First-principles data

Compound	Space group	System	Functional	Remark	Result
transfer of one hydrogen atom from Ni(CH$_2$CHCH$_2$)$_2$* to the surface, leaving Ni(CH$_2$CHCH$_2$)(CH$_2$CHCH)*, on NiSi(111) (Ni/Si-terminated, 2.6 preadsorbed N(CH$_3$)$_2$/nm²)	-	surface cell area 1.16 nm²	RPBE//rev-vdW-DF2	the layer rearranges into a higher form than its reference, and a lower one may exist; it binds differently on the clean surface	TS energy shift, covered minus clean surface, gas-referenced 2.17 eV
bulk InF3	R-3c	etch reaction InF3(s) + 2 iPrOH(g) → InF(OiPr)2(g) + 2 HF(g)	r2SCAN+rVV10	-	overall reaction energy per atom removed 4.08 eV
amorphous oxide of Ga and Zn in the atomic ratio 1:5	-	Ga atom (neighbours O at 1.82, 1.84 and 1.85 Å; H at 1.64 Å; nearest metal Zn at 2.89 Å; 1.64 Å from the defect) at an O vacancy holding one H (charge +1; as H on metal; the missing O was bonded to 1 Ga and 3 Zn; nearest metals Ga at 1.7 Å, Zn at 2.0 Å, Zn at 2.3 Å, Zn at 2.4 Å and Zn at 3.4 Å)	HSE06 ΔSCF on r2SCAN geometries	not checked against measurements; a learned potential made the glass; without the cell's charged background, about 0.2 eV higher per unit of positive charge	Ga 2p XPS binding energy shift vs. the mean over Ga atoms in the defect-free film 0.17 eV
AlP (F-43m) with Be on 6.25% of the Al sites (1.5×10²¹ cm⁻³)	-	periodic array of neutral dopants, at the undoped r2SCAN lattice, no spin-orbit coupling	r²SCAN	not checked against measurements	number of free holes contributed by each dopant atom 1
Zn atom occupying an Ti site in amorphous Ti$_{38}$B$_{25}$N$_{37}$	-	unweighted average over sites	PBEsol on r2SCAN geometries	not checked against measurements; a learned potential made the glass; only 2 sites gave a value; sites were chosen for an easy hop of the host's atom	E$_m$ (hop into adjacent Ti vacancy) 0.13 eV; vacancy-mechanism activation energy referenced to Ti self-diffusion, ΔE$_m$ − E$_b$ with E$_b$ positive for attraction -0.98 eV
beta-Ga$_2$O$_3$	C2/m	complex formed by a missing O atom and Al on the Ga site, mean bond lengths 2.00 Å to the 6 O neighbours of the Ga site and 2.01 Å to the 4 Ga neighbours of the O site, net magnetization 0 μB at charge +2 and 1 μB at charge +1, metastable configuration of charge +1	DD-r2SCAN	one charge is never the lowest (negative U); it has rearranged away from the named sites; the pair isn't bound at some charges; such values missed their lab check	Franck–Condon shift d$_{FC}$ in charge state +2, from the geometry of charge state +1 1.22 eV; Huang–Rhys factor in charge state +2, starting from the geometry of charge state +1 35; effective vibrational energy ħΩ of the charge +2 state along the +2/+1 configuration coordinate 30 meV; effective vibrational energy ħΩ of the charge +1 state along the +2/+1 configuration coordinate 26 meV
gaseous Ti(NHMe)4	-	name: tetrakis(methylamido)titanium	binary-encounter-Bethe (BEB) theory on G0W0 levels//ωB97X-D3(BJ)	not checked against measurements	total EI cross section (70 eV) 28.5 Å²; total EI cross section (100 eV) 27.7 Å²; total EI cross section (200 eV) 22.0 Å²; total EI cross section (500 eV) 12.9 Å²; total EI cross section (1000 eV) 7.84 Å²
In-Ga-Zn oxide (amorphous, 2:1:1 metal atomic ratio)	-	Ga atom (bonded to 4 O; 3.75 Å from the defect) at an O vacancy holding two H (charge 0; as two H on metals; the missing O was bonded to 3 In; nearest metals In at 1.9 Å, In at 2.1 Å, In at 2.3 Å, In at 3.1 Å and Ga at 3.4 Å)	LAK on r2SCAN geometries	such values missed their lab check; a learned potential made the glass	nuclear quadrupole coupling constant C_Q of ⁷¹Ga 11.4 MHz
alpha-cristobalite SiO$_2$ (101) surface carrying 4.9 × 10¹⁴ single silanols/cm²	-	band of the symmetric Hf-C stretch of CH bonded to two C and Hf (mixed with the skeletal bend at Hf bonded to five C and three O; one mode per cell) at the reacting site before the step O-Hf(C5H5)(OH)2* + H2O → O-Hf(OH)3* + CpH (earlier: HfCp(NMe2)3 binds at O-H and loses NMe2 as HNMe2, then H2O replaces the grafted group's NMe2 with OH, releasing HNMe2 (twice)), cell area 1.6 nm²	GGA-PBEsol	not checked against measurements; less sure, as it couples to atoms that were held	I$_{IR}$ per cell (E ⊥ surface) 11 km/mol
Si(100)-(2×1), with one F on each dimer atom	-	F atom (bonded to Si of the surface) of reacted hexafluorobutadiene (split into C4F5 (on Si) and F (on Si)), coverage 0.85 per nm²	r2SCAN+rVV10	other products may be lower	F–Si(surf) bond length 1.59 Å; height relative to the topmost heavy atom of the surface before adsorption -0.2 Å
zinc-blende GaP	F$\bar{4}$3m	complex formed by a missing Ga atom and N on the P site, minimum-energy configuration at every charge state	DD-r2SCAN	not checked against measurements	lowest of the three principal elastic dipole components, charge -2, Fermi level pinned to the VBM (positive = lattice dilation) -19.3 eV; elastic dipole tensor, middle principal component, q = -2, E$_F$ at VBM, positive if the defect expands the lattice -13.7 eV; largest principal value of the elastic dipole tensor in charge state -2 with the Fermi level at the VBM (positive for lattice expansion) -6.1 eV
4H-SiC	P63mc	Ir on Si's site, 4H polytype, charge 0, spin 1/2, on the hexagonal site of Si, about Cs symmetry, nucleus: C with 3 Si at 1.86 to 1.90 Å and 1 Ir at 1.99 Å, 1.99 Å from the atom with the most spin, mean of 2 alike	HSE	-	A(¹³C) principal value (smallest in magnitude) 7.35 MHz; intermediate-magnitude principal value of the ¹³C hyperfine tensor -7.56 MHz; principal ¹³C hyperfine coupling constant of largest magnitude -8.36 MHz; core contribution to A$_{iso}$(¹³C) -3.98 MHz
(0001) face of beta-Si$_3$N$_4$ carrying 6.0 NH$_2$ and 6.0 NH groups per square nanometer	-	etch step (*N)HfF3 + HF(g) + H2O(g) → *NH + HfF4(g) + H2O(g) (HF breaking the last Hf-N back bond, with H2O as the proton's relay; once the site has reacted with 2 HF; Hf in place of the reacting Si atom; the site also has a dative bond to *NH2), 1.50 nm² surface cell	HSE06-D3(BJ)//r2SCAN+rVV10	not checked against measurements	coadsorption energy E$_{coads}$ of both reactant molecules (negative = bound) -1.45 eV; overall reaction energy (isolated reactants to isolated products) 0.66 eV; reaction energy before product desorption (relative to isolated reactants) -1.88 eV; ΔE$_{des}$ for removal of both gas-phase products 2.54 eV
intermediate of the gas-phase ligand exchange Ni(CH2CHCH2)Cp + BCl3 → NiCpCl + BCl2CH2CHCH2	-	singlet state, after bond formation but before bond cleavage	ωB97M-V//ωB97X-D3(BJ)	not checked against measurements	enthalpy change from the free reactants at 298 K -70.0 kJ mol⁻¹
TiB$_2$	P6/mmm	vacancy-mediated Sc diffusion, substitutional on the Ti site, paired with V_Ti	r²SCAN	not checked against measurements; activation energies built on it missed their lab check	activation energy for migration within the (001) plane 6.02 eV; upper-bound activation energy for migration in three dimensions 9.49 eV; E$_{saddle}$,max (solute hops) − E$_{min}$ (solute–vacancy pair) 5.26 eV
hexagonal GeO$_2$	-	Ni on the Ge site	r²SCAN	-	unpaired electron count at charge +4 0.0; unpaired electron count at charge +2 0.0; unpaired electron count at charge 0 4; unpaired electron count at charge -1 3; unpaired electron count at charge -2 2
alpha-Al$_2$O$_3$	R$\bar{3}$c	complex formed by Zr on the Al site and La on the Al site, charge -1, spin 1, about C1 symmetry, nucleus: Al with 6 O at 1.85 to 2.01 Å, 3.47 Å from the atom with the most spin	HSE	the isotropic part lacks core polarization	smallest-magnitude principal value of the ²⁷Al hyperfine tensor 7.78 MHz; intermediate-magnitude principal value of the ²⁷Al hyperfine tensor 7.89 MHz; largest-magnitude principal value of the ²⁷Al hyperfine tensor 9.73 MHz
amorphous oxide of In and Ga in the atomic ratio 1:5	-	In atom (neighbours O at 2.06, 2.13 and 2.19 Å; nearest metal Ga at 3.12 Å; 2.06 Å from the defect) with the most spin in its sphere at an O vacancy (charge +1; the missing O was bonded to 1 In and 2 Ga; nearest metals In at 2.1 Å, Ga at 2.2 Å, Ga at 2.4 Å, Ga at 2.8 Å and Ga at 2.8 Å)	HSE06 on r2SCAN geometries	a learned potential made the glass; this form is never the stable one in HSE06	s-orbital spin population in the atom's PAW sphere 0.241 electrons; p-orbital spin population in the atom's PAW sphere 0.077 electrons; d component of the site-projected spin magnetisation (PAW sphere) 0.008 electrons
W	Im$\bar{3}$m	Ta replacing W at the coherent twin interface with (112) twin plane	PBEsol on r2SCAN geometries	not checked against measurements	segregation energy at the site closest to the fault plane (negative = bound) 0.022 eV
WN	Pm$\bar{3}$m	Hf hopping between interstitial positions	r²SCAN	-	hafnium Bader net charge in the minimum-energy state 2.10 e; Hf magnetic moment in the lowest-energy configuration 0 μB; ΔV$_{rel}$ (ground state) 11.9 Å3; d$_{min}$(Hf-N) in the lowest-energy configuration 2.14 Å
fluorinated monoclinic HfO2(-111), with 18.3 F per nm²	-	reaction Hf(C2H5)2* + F* + C2H6(g) → Hf(C2H5)3* + HF(g) at a top Hf atom (originally bonded to 6 F; already out on the surface, 6.3 Å from its lattice site), in a rebuilt form of the surface, 1.31 nm² cell	HSE06-D3(BJ)//r2SCAN+rVV10	not checked against measurements; the surface has many rebuilt forms, and lower ones may exist; the surface is metastable, as it has a lower form	ΔE of ligand uptake 2.47 eV
clean (111) surface of iridium	-	Ir atom (bonded to 6 O) of intact adsorbed Ir(acac)3, θ = 0.63 nm⁻²	PBEsol ΔSCF on r2SCAN+rVV10 geometries	its lab check passed, but had no case like this; less sure for a transition metal in a compound	Ir 4f7/2 core-level binding energy relative to E$_F$ (calibrated against one experimental peak) 61.59 eV; E$_B$(Ir 4f7/2) − E$_B$(substrate Ir 4f7/2) 0.78 eV
tetragonal Hf$_{0.5}$Zr$_{0.5}$O$_2$ (P42/nmc) whose cation sites are 6.25% Al and 3.12% Ti and whose O sites are 1.56% vacant for charge compensation	-	zero pressure, one Zr$_{15}$Hf$_{14}$Al$_2$TiO$_{63}$ SQS	r2SCAN+rVV10	the tetragonal cell is distorted, and is tetragonal only on average	effective coordination of Ti atoms 5.3; mean bond length of titanium atoms 1.931 Å; effective coordination of O atoms 3.2; mean bond length of oxygen atoms 2.100 Å
In-Ga-Zn oxide (amorphous, 5:1:6 metal atomic ratio)	-	H atom (neighbours Ga at 1.68 Å (which has 4 O), In at 2.17 Å (4 O); nearest O at 2.59 and 2.62 Å) at an O vacancy holding two H (charge +2; as one H on metal and a hydroxyl; the missing O was bonded to 2 In and 1 Ga; nearest metals Ga at 1.8 Å, In at 2.3 Å, In at 2.4 Å, Zn at 3.4 Å and Zn at 3.7 Å)	HSE06 on r2SCAN geometries	such values missed their lab check, which had only other elements; a learned potential made the glass	²H C_Q 0.063 MHz; asymmetry η$_Q$ of the quadrupole coupling tensor 0.20